Calculated properties

DFT (r2SCAN) predicts that rhombohedral IrFe$_3$YAs$_{12}$ (R$\bar{3}$) has a total magnetic moment per atom of 0.00 μB per atom.
DFT (r2SCAN) predicts that orthorhombic Ta$_2$YN$_4$ (Cmcm) has a total magnetic moment per atom of 0.00 μB per atom.
DFT (r2SCAN) gives triclinic Ta$_2$ZrZnO$_8$ (P$\bar{1}$) a total magnetic moment per atom of 0.00 μB per atom.
DFT (r2SCAN) gives cubic Fe$_4$MnZr (F$\bar{4}$3m) a total magnetic moment per atom of 2.01 μB per atom.
DFT (r2SCAN) predicts that monoclinic BeB$_4$S$_7$ (C2) has a total magnetic moment per atom of 0.00 μB per atom.
r2SCAN+U gives monoclinic RhHoO$_3$ (P2$_1$/m) (remark: 4f moments left out) a total magnetic moment per atom of 0.00 μB per atom.
DFT (r2SCAN) gives trigonal Ca$_2$MgC$_3$O$_9$ (P31c) a total magnetic moment per atom of 0.00 μB per atom.
DFT (r2SCAN) gives monoclinic Si$_{18}$BC$_{16}$N (Pm) a total magnetic moment per atom of 0.00 μB per atom.
hybrid DFT (HSE06) predicts that orthorhombic InLi$_3$P$_2$ (Cmce) has a total magnetic moment per atom of 0.00 μB per atom.
DFT (r2SCAN) gives monoclinic SnNi$_2$Cd$_2$SbO$_8$ (P2/m) a total magnetic moment per atom of 0.00 μB per atom.
DFT (r2SCAN) predicts that orthorhombic Dy$_2$BaO$_4$ (Pnma) (remark: 4f moments left out) has a total magnetic moment per atom of 0.00 μB per atom.
DFT (r2SCAN) gives Pd3Te2 (Cmcm) a total magnetic moment per atom of 0.00 μB per atom.
r2SCAN+rVV10 predicts that monoclinic CuAsTe (C2/c) has a total magnetic moment per atom of 0.00 μB per atom.
hybrid DFT (HSE06) gives tetragonal ScBiO$_4$ (I$\bar{4}$m2) a total magnetic moment per atom of 0.00 μB per atom.
r2SCAN+rVV10 predicts that monoclinic Al$_4$Au$_3$Mg$_4$LiO$_{12}$ (C2/m) has a total magnetic moment per atom of 0.00 μB per atom.
r2SCAN+U predicts that tetragonal MnCd$_3$O$_4$ (I4/mmm) has a total magnetic moment per atom of 0.00 μB per atom.
DFT (r2SCAN) predicts that orthorhombic Be$_2$Cu$_6$Si$_3$ (Ibam) has a total magnetic moment per atom of 0.00 μB per atom.
DFT (PBEsol) gives D8m pentamolybdenum trisilicide a total magnetic moment per atom of 0.00 μB per atom.
DFT (r2SCAN) gives Sr2CaLaIr (P4/mmm) a total magnetic moment per atom of 0.00 μB per atom.
r2SCANh predicts that rhombohedral Cd$_3$Ag$_6$Sb$_4$Se$_9$S$_3$ (R3) has a total magnetic moment per atom of 0.00 μB per atom.
DFT (r2SCAN) predicts that tetragonal In$_7$AuBa$_6$O$_{16}$ (I$\bar{4}$2d) has a total magnetic moment per atom of 0.00 μB per atom.
DFT (r2SCAN) predicts that tetragonal NbGaSr$_2$O$_6$ (I4/m) has a total magnetic moment per atom of 0.00 μB per atom.
r2SCAN+rVV10 gives trigonal W$_2$NiS$_6$ (P$\bar{3}$m1) a total magnetic moment per atom of 0.00 μB per atom.
DFT (r2SCAN) predicts that monoclinic Ga$_2$Pt$_2$O$_7$ (P2/m) has a total magnetic moment per atom of 0.00 μB per atom.
r2SCAN+U gives tetragonal VCoO$_4$ (P4$_3$) a total magnetic moment per atom of 0.00 μB per atom.
DFT (r2SCAN) predicts that rhombohedral WAs$_6$O$_{12}$ (R$\bar{3}$) has a total magnetic moment per atom of 0.00 μB per atom.
r2SCAN+rVV10 gives tetragonal RuLa$_3$ON$_4$ (P4/mbm) (remark: the magnetic order is undecided) a total magnetic moment per atom of 0.00 μB per atom.
DFT (r2SCAN) gives tetragonal caesium telluride (P4$_2$/mnm) a total magnetic moment per atom of 0.00 μB per atom.
DFT (r2SCAN) predicts that Ti3Mn3GaGe2 (P-62m) has a total magnetic moment per atom of 0.80 μB per atom.
hybrid DFT (HSE06) predicts that tetragonal BiLaO$_2$Se (I4$_1$/amd) has a total magnetic moment per atom of 0.00 μB per atom.
rev-vdW-DF2 predicts that tetragonal BiCa$_2$O (I4/mcm) has a total magnetic moment per atom of 0.00 μB per atom.
DFT (r2SCAN) predicts that GaGePN4 (R3) has a total magnetic moment per atom of 0.00 μB per atom.